First-principles data

At the r2SCAN+rVV10 level, 1T-ZrS2 in P-3m1 shows a V/N of 22.8 Å^3/atom.